compound  symmetry  functional  result
MgMo2O2(PO4)2  P-1  r2SCAN+U shifted to the HSE06 gap  direct-transition absorption coefficient α(589 nm) 12 per μm
Sr2Fe(PO4)3  C2/c, #15  r2SCAN+U shifted to the HSE06 gap  direct-transition absorption coefficient α(589 nm) 12 per μm
GaMo4Se8  F-43m, #216  r2SCAN shifted to the HSE06 gap  direct-transition absorption coefficient α(589 nm) 4.2 per μm; ideal solar cell efficiency for a 0.5 μm thick absorber with direct absorption only 21.7 %
CeZrV2O6  R3  r2SCAN+U shifted to the HSE06 gap  direct-transition absorption coefficient α(589 nm) 5.2 per μm
Lu3U2O10  C2/m, #12  r2SCAN+U shifted to the HSE06 gap  direct-transition absorption coefficient α(589 nm) 35 per μm
ordered BiSBr0.5Cl0.5  Pmm2, #25  r2SCAN shifted to the HSE06 gap + spin-orbit coupling  direct-transition absorption coefficient α(589 nm) 30 per μm
BiFeIO6  P-31c  r2SCAN shifted to the HSE06 gap  direct-transition absorption coefficient α(589 nm) 14 per μm
Fr2CuBrCl6  I4/mmm, #139  r2SCAN+rVV10 shifted to the HSE06 gap  direct-transition absorption coefficient α(589 nm) 34 per μm